monoclinic Sb₄As₂Se₃ [C2/m, no. 12] by r2SCAN+rVV10 => formation energy -0.09 eV per atom
hexagonal Co₃Ga [P6₃/mmc, no. 194] by r2SCAN+DMFT at 600 K with a fixed double counting (remark: with mostly assumed scattering) => paramagnet's electronic thermal conductivity at 600 K by DMFT 21.6 W/(m K)
Mn2Ge [P63/mmc] by r²SCAN => bulk modulus 87 GPa
trigonal Ti₆Sn₂N [P-3m1, no. 164] by r²SCAN => bulk modulus 131 GPa
AgMg2InTe4 [I-42m] by PBEsol, with HSE06's band energies => acoustic phonons' share of the electrons' resistance, to the nearest 5% 0.00 %, momentum relaxation time of electrons 75 fs, electron mobility from full matrix elements, along the best axis 830 cm²/(V s), size of the Seebeck coefficient with 10¹⁸ electrons per cm³, by that model 240 μV/K, electrons' density-of-states mass on HSE06's bands 0.16 mₑ, electron mobility in the basal plane, where the crystal is tetragonal, trigonal or hexagonal 830 cm²/(V s)
monoclinic Li₂Al₂CrSbO₈ [Cm, no. 8] by r2SCAN+U => lowest optical vibration at Γ 129 cm⁻¹
YMoF6 [R-3] by r2SCAN+U => volume 17.9 Å³ per atom
rhombohedral BiMg₂FeO₆ [R3, no. 146] by r2SCAN+U => formation energy -2.01 eV per atom